Simulation summary

optB88-vdW//rev-vdW-DF2 predicts that the reaction N2H4* → NH2NH* + H* on Mo(110) precovered with 10.7 O per nm² (1.12 nm² cell) (remark: the same calculation in rev-vdW-DF2 missed its lab check on clean surfaces' barriers; the layer has a lower arrangement that the search missed; the barrier may be too high, as the path starts above the reactants' lowest state; any barrier to entering the layer is left out) has a transition-state energy relative to the gas-phase reactant of -0.85 eV.